* RbLiHfF6 (space group P312): PET-MAD-S 1.6 (machine-learned potential) Hill shear modulus 13.47 GPa, Young's modulus (Voigt–Reuss–Hill average) 34.95 GPa, second-order elastic constant C11 52.38 GPa, second-order elastic constant C12 22.85 GPa, second-order elastic constant C13 17.31 GPa, second-order elastic constant C33 42.36 GPa
* Au2 N4 Se1 Te1 (space group P1̄), P1̄-type order, 100% pairs of dissimilar atoms: PET-OMat-S+D3(BJ) (machine-learned potential) (remark: doubtful: it relaxed to a cell whose proportions differ from the given one's by over 8%) Hill shear modulus 4.31 GPa, Young's modulus (Voigt–Reuss–Hill average) 11.02 GPa, highest Gamma-point phonon wavenumber of the calculated cell 2422 cm⁻¹, relative energy vs. P1 ordering 3.333 meV/atom, Poisson's ratio (Voigt–Reuss–Hill average) 0.278